Calculated properties

ZnCdMgSe2S [C2] by r²SCAN (remark: doubtful: it includes the strain energy of another functional's geometry) => mixing energy relative to MgCdZnS3 and MgCdZnSe3 in the Imm2 structure 7.233 meV atom⁻¹
Zn2Cd2Mg2Se5S [C2] by r²SCAN (remark: doubtful: it includes the strain energy of another functional's geometry) => mixing energy relative to MgCdZnS3 and MgCdZnSe3 in the Imm2 structure -0.029 meV atom⁻¹